Calculated properties

[HSE06 hybrid DFT] NiBi3 [Pnma], (010) surface, 8.2 Å film: density of states within about 0.2 eV of the Fermi energy = 0.313 states/eV per atom
[HSE06 hybrid DFT] ZrZn3 [P63/mmc], (0001) slab, film 8.6 angstroms in thickness: density of states within about 0.2 eV of the Fermi energy = 0.341 states/eV per atom
[HSE06 hybrid DFT] BaAu2GaAl [P4/nmm], (100) surface, 6.9 Å film (remark: doubtful): density of states within about 0.2 eV of the Fermi energy = 0.483 states/eV per atom
[DFT (PBEsol)] Pt4Cu5Ge [P-1]: density of states within about 0.2 eV of the Fermi energy = 0.321 states/eV per atom, arithmetic mean of the Voigt and Reuss shear moduli = 65.32 GPa, Young's modulus (Voigt–Reuss–Hill average) = 177.7 GPa, ν (Hill average) = 0.360, longitudinal sound velocity v_l (polycrystalline) = 4.498 km s⁻¹, isotropic aggregate V_S = 2.103 km s⁻¹
[HSE12] La2AgCu [Pmn21], (010) slab, film 15.0 angstroms in thickness: density of states within about 0.2 eV of the Fermi energy = 0.587 states/eV per atom
[HSE06 hybrid DFT] Pt7ZnSi2 [I4/mmm], (100) slab, film 7.9 angstroms in thickness: density of states within about 0.2 eV of the Fermi energy = 0.398 states/eV per atom
[DFT (PBEsol)] manganese(II) orthogermanate (Mn2GeO4), thin film exposing the (010) face, film thickness ~14 Å (remark: not the ground state): density of states within about 0.2 eV of the Fermi energy = 0.165 states/eV per atom, spin polarisation in the vicinity of the Fermi level = 60.30 %, largest single-site spin moment (m_max) = 4.193 Bohr magnetons
[DFT (PBEsol)] ThAsS [P4/nmm], (100) slab, film 4.0 angstroms in thickness: density of states within about 0.2 eV of the Fermi energy = 0.625 states/eV per atom
[BLYP] Ti2Rh6B [Fm-3m], (111) slab, film 13.5 angstroms in thickness: density of states within about 0.2 eV of the Fermi energy = 0.833 states/eV per atom
[r2SCAN meta-GGA] Ag8Zn2Ga [C2/m], (001) slab, film 12.2 angstroms in thickness: density of states within about 0.2 eV of the Fermi energy = 0.343 states/eV per atom
[HSE06 hybrid DFT] In3Te2 [R-3m], (11-20) slab, film 8.6 angstroms in thickness: density of states within about 0.2 eV of the Fermi energy = 0.332 states/eV per atom
[r2SCAN meta-GGA] TaIr4Al5 [P4/mmm], (110) slab, film 8.3 angstroms in thickness: density of states within about 0.2 eV of the Fermi energy = 0.382 states/eV per atom
[BEEF-vdW] PdCuZnAl, (110) film, about 11 Å thick: density of states within about 0.2 eV of the Fermi energy = 0.321 states/eV per atom
[HSE06 hybrid DFT] In4Sn5 [C2/m]: density of states within about 0.2 eV of the Fermi energy = 0.416 states/eV per atom
[DFT (PBEsol)] TiV [P4/nmm], (001) slab, film 12.9 angstroms in thickness: density of states within about 0.2 eV of the Fermi energy = 1.574 states/eV per atom
[TM] BaZnAl2 [R-3m]: density of states within about 0.2 eV of the Fermi energy = 0.618 states/eV per atom, Fermi velocity averaged over the Fermi surface = 4.719 10⁵ m/s